Calculations on V3C2F (space group P-4m2, #115) with PBE+U yield a magnetic moment of 1.00 μB per atom.

With PBE, we obtain for RuCoGeSi (space group Pmn21, #31) a magnetic moment of 0.11 μB per atom.

Calculations on SrPbRu2O6 (space group I-42m) (+1% biaxial strain in the (110) plane) with WC yield a magnetic moment of 0.30 μB per atom.

With WC, we obtain for Hf2WVO8 (space group Cmmm) a magnetic moment of 0.25 μB per atom.

With PBE, we obtain for Ni2LaCaO6 (space group Fm-3m, #225) a magnetic moment of 0.08 μB per atom.

Experimentally, FeF2 (amorphous) has a saturation moment per atom of 1.3 μB (film, approximate; saturated at high field, below 21 K, magnetization). Calculations on FeF2 (space group P42/mnm) (on the lattice of CoF2) with PBEsol yield a magnetic moment of 1.33 μB per atom.

With PBE, we obtain for ReMoTe4 (space group P-6m2, #187) a magnetic moment of 0.13 μB per atom.

With PBE+D3(BJ), we obtain for VTaSe4 (space group P-6m2) (-0.8% biaxial strain in the (0001) plane) a magnetic moment of 0.15 μB per atom.

With PBE, we obtain for a 2D slab of CoClI a magnetic moment of 0.87 μB per atom.

With PBE, we obtain for Cr4CaS8 (space group R-3m, #166) (ferromagnetically ordered) a magnetic moment of 0.77 μB per atom.

With r²SCAN+rVV10, we obtain for Cr2OSI2 (space group Pmm2, #25) a magnetic moment of 1.00 μB per atom.

Calculations on CoNiCu (space group I4mm) with PBEsol yield a magnetic moment of 0.76 μB per atom.

With PBE, we obtain for manganese niobate (space group P42/mnm, #136) (under uniaxial strain of +1.6% in the [110] direction) a magnetic moment of 0.56 μB per atom.

With revPBE, we obtain for half-Heusler CoMnTe a magnetic moment of 1.33 μB per atom.

Calculations on CsCl-type cobalt monosilicide (space group Pm-3m, #221) with r2SCAN yield a magnetic moment of 0.46 μB per atom.

With PBE, we obtain for Ni2CoMn (space group Pmmm, #47) (lattice parameters set to MnCoPt2 values) a magnetic moment of 0.00 μB per atom.

Experimentally, unstrained FeCo (CuZn type, Pm-3m) has a saturation moment per atom of 2.35 μB (0 K, ordered state). Calculations on FeCo (space group Cm, #8) (under uniaxial strain of +1.6% in the [100] direction) with PBEsol yield a magnetic moment of 2.16 μB per atom.

Calculations on Ba2CoS2Br2 (space group I4/mmm) (spins ferromagnetic) with PBE (remark: doubtful) yield a magnetic moment of 0.32 μB per atom.

Calculations on ReSnS2Se2 (space group Cm, #8) with r2SCAN yield a magnetic moment of 0.23 μB per atom.

In the lab, Mn0.5Zn0.5Fe2O4 (alloy, spinel, Fd-3m) shows a saturation moment per atom of 1 μB. Calculations on Fe4ZnMnO8 (space group F-43m, #216) with PBE+U yield a magnetic moment of 1.07 μB per atom.

Calculations on Al2AgCo (space group P4/mmm, #123) ((001)-plane biaxial strain: -2.4%) with PBEsol yield a magnetic moment of 0.10 μB per atom.

Calculations on MnTl3Ag2F9 (space group Pmc21, #26) with PBE+U yield a magnetic moment of 0.20 μB per atom.

Calculations on RuSc2LaO6 (space group R3, #146) with PBEsol yield a magnetic moment of 0.10 μB per atom.

With WC, we obtain for a 2D slab of MnSb2Se2Te2 a magnetic moment of 0.71 μB per atom.

With RPBE, we obtain for gamma-nickel orthosilicate (ferromagnetically ordered) a magnetic moment of 0.57 μB per atom.

With PBEsol, we obtain for Co2GeSi (space group P4/mmm, #123) a magnetic moment of 0.29 μB per atom.

With vdW-DF-cx, we obtain for NiCoMn2P2 (space group P21/m, #11) a magnetic moment of 0.84 μB per atom.

With PBEsol, we obtain for LiCo3C (space group Pm-3m) (spins ferromagnetic) a magnetic moment of 0.39 μB per atom.

Calculations on MnFeBiSrO6 (space group R3, #146) (under uniaxial strain of -4.5% in the [0001] direction) with PBE+U yield a magnetic moment of 0.80 μB per atom.

With revPBE, we obtain for ferric titanate (space group Cmc21, #36) (under uniaxial strain of -1.5% in the [100] direction) a magnetic moment of 0.00 μB per atom.

Calculations on FeTiBi2O6 (space group Amm2, #38) with RPBE yield a magnetic moment of 0.40 μB per atom.

With AM05, we obtain for CoRuMn2Ge2 (space group P-6m2, #187) a magnetic moment of 0.95 μB per atom.